HSE06 on r2SCAN+rVV10 geometries run on Pca2₁ ZrO2 with Y on 3.12% and Nb on 3.12% of the cation sites, stress-free, one Zr30YNbO64 SQS, homogeneous ferroelectric reversal, oxygen shifting across the cation planes via the Pbcm phase (remark: not checked against measurements) finished: ferroelectric switching barrier = 161.7 meV per formula unit